{"compound": "OH-terminated α-cristobalite SiO2(101) with 4.9 single Si-OH groups per nm²", "system": "band of the Si-O stretch of OH bonded to Hf and Si (one mode per cell) at the reacting site after the step Hf-O-H* + SiH(NMe2)3 → Hf-O-SiH(NMe2)2* + HNMe2 (earlier: HfCl4 binds at O-H and loses Cl as HCl, then H2O replaces the grafted group's Cl with OH, releasing HCl (three times)), 1.6 nm² cell", "method": "PBEsol", "remark": "the product may have lower forms", "mean length of the stretching bonds [Å]": 1.676}